[r²SCAN] OsSm3 (Pnma), 189Os Mössbauer effect: quadrupole coupling (Os) = 10.08 mm/s, field gradient Vzz (Os) = 14.2 ×10²¹ V/m², field gradient's asymmetry (Os) = 0.28
[r²SCAN] AuGa4PdSr2 (Amm2), 197Au Mössbauer effect: quadrupole splitting (Au) = 1.65 mm/s, field gradient Vzz (Au) = 13.5 ×10²¹ V/m², field gradient's asymmetry (Au) = 0.98
[r²SCAN] Cu2ZnGeTeS3 (Cm): rms displacement at 298 K (Ge, a) = 0.087 Å, rms displacement at 298 K (Ge, b) = 0.090 Å, rms displacement at 298 K (Ge, c) = 0.086 Å, rms displacement at 298 K (Te, a) = 0.091 Å, rms displacement at 298 K (Te, b) = 0.099 Å, rms displacement at 298 K (Te, c) = 0.094 Å
[r2SCAN with HSE06 band edges] NaO8Ta3 (Ibam), manganese-on-tantalum substitution (Mn_Ta), 8j site at (0.24, 0.26, 0), most favorable growth conditions for the defect: formation energy with Fermi level at valence band top (charge +2) = 0.94 eV, formation energy with Fermi level at valence band top (charge +1) = 1.51 eV
[r2SCAN with HSE06 band edges] CdSO4·H2O (P21/c), H vacancy, site 4e at 0.43 0.07 0.3, in the growth that favours it most: formation energy with Fermi level in mid gap = 0.98 eV
[r²SCAN] orthorhombic neodymium orthoborate: electron polaron mass = 7.0 m_e
[r2SCAN+rVV10] Ba4AuBiI2 (P2/m): volume = 43.6 Å³ per atom
[r2SCAN+rVV10 shifted to the HSE06 gap] C28H30N4O2S2 (P-1): direct absorption at 589 nm = 7.5 per μm
[r2SCAN+U+rVV10 shifted to the HSE06 gap] Rb2Cu2NiCl6 (P-1): refractive index at long wavelengths = 1.78, electronic permittivity = 3.19, refractive index at 589 nm = 1.83, birefringence at long wavelengths = 0.078, birefringence at 589 nm = 0.096, Abbe number = 22
[r²SCAN] Y2Ag2Au (I4/mmm): field gradient Vzz (Au) = -7.12 ×10²¹ V/m², field gradient's asymmetry (Au) = 0.00
[r2SCAN+rVV10] PbSe (100) grown on Y2Ge2O7 (001): work of separation = 0.65 J/m², shortest distance across = 2.21 Å, interface dipole = -1.02 eV
[DD-RSH-CAM] Sr2Sb2O2Se3 (C2/m), Te on Sb's site (remark: By its imaginary polar vibration the perfect crystal would distort at 0 K, and these numbers are for the undistorted form): transition level above valence band (+1/-1) = 0.39 eV, transition level below conduction band (+1/-1) = 0.84 eV
[r2SCAN with spin–orbit coupling] Bi3S3Se (P21/m) (remark: The undoped crystal's own electrons and holes change the coefficient by 10 μV/K or more up to 10²¹ per cm³ at 300 K, up to 10²¹ at 600 K and up to 10²¹ at 900 K, and the second set's often at heavier doping and lower temperature too. Those values, of which some even have their sign reversed, hang on the overlap, and on giving electrons and holes the same relaxation time. r2SCAN can close a real gap. HSE06 gives these bands no gap): undoped Seebeck coefficient (best conducting, 900 K) = -8 μV/K, undoped Seebeck coefficient (second, 300 K) = -3 μV/K, undoped Seebeck coefficient (second, 600 K) = -7 μV/K
[r2SCAN with spin–orbit coupling] HfMnRu2 (P4/mmm): orbital moments (spins along c, Hf) = -0.008 μB, orbital moments (spins along c, Mn) = 0.026 μB, orbital moments (spins along c, Ru) = 0.021 μB, orbital moments (spins along a, Mn) = 0.029 μB, orbital moments (spins along a, Ru) = 0.025 μB
[r2SCAN+rVV10] Ba2NiRuSi2 (P-4m2): plasma frequency = 2.26 eV, rms Fermi velocity = 3.36 ×10⁵ m/s, resistivity times mean free path = 33.8 ×10⁻¹⁶ Ω m², lowest plasma frequency = 1.29 eV, highest plasma frequency = 2.61 eV, resistivity times mean free path along best axis = 25.9 ×10⁻¹⁶ Ω m²
[HSE06 with spin–orbit coupling] orthorhombic perovskite calcium zirconium sulfide: undoped conductivity over relaxation time (900 K) = 3.1e-05 ×10¹⁸ per Ω m s
[r²SCAN] CoSbSc2 (P21/m): field gradient's asymmetry (Co) = 0.06
[r²SCAN] Au2GeMgSr (Imm2): daylight through a 10 nm film = 32 %
[r2SCAN+rVV10] TbHg (111) grown on 6H SiC (0001)B (remark: this method failed a lab check: work of separation): work of separation = 3.14 J/m²
[r2SCAN with spin–orbit coupling] Al2FeHf3Zr3 (P-62m): magnetic anisotropy constant = 0.79 MJ/m³, magnetic anisotropy energy = 0.89 meV per magnetic atom
[HSE06 with spin–orbit coupling] C6H6KNaO7 (P-1), hole carriers: highest power factor over relaxation time (900 K) = 21 ×10¹⁰ W/(m K² s)
[r2SCAN+rVV10 with HSE06 band edges] InSb (110)/GdVO4 (100) interface (remark: 4f levels left out; this method missed its lab check): conduction offset (film less substrate) = -0.31 eV
[HSE] rhombohedral perovskite LAO, strontium–vacancy defect pair (Sr_La–V_O) (remark: a level of Sr_La–v_O may be missing; shallow levels aren't counted): highest stable charge = 2 e, lowest stable charge = -1 e
[r2SCAN+rVV10 with HSE06 band edges] ZrC (100)/rhombohedral GeTe (11-20) contact (remark: this method failed a lab check: a barrier's change between two metals on one substrate): hole barrier = -0.16 eV